Simulation summary

formula; symmetry; system; method; remark; ω_max(Γ) [1/cm]
Na2PO8F; P3; -; SevenNet-0 (machine-learned potential); "doubtful; without LO-TO splitting"; 1077
YPdGaO₄; I4mm; -; MACE-MPA-0 (machine-learned potential); without LO-TO splitting; 588
cubic Laves phase MgCu₂; -; at 5 GPa; RPBE; without LO-TO splitting; 337
MgZnO2; I41/amd; -; PBEsol; without LO-TO splitting; 493
NbC; P6₃/mmc; -; PBEsol; without LO-TO splitting; 608
CaMgBiF; P4/nmm; -; PBEsol; without LO-TO splitting; 290
In₂GaSb₂As; Imm2; -; PBE; without LO-TO splitting; 220
In₆As₅N; P31m; -; PBEsol; without LO-TO splitting; 479